Calculations on rhombohedral LaFClI (space group R3m) with TPSSh yield a calculated band gap of 3.96 eV.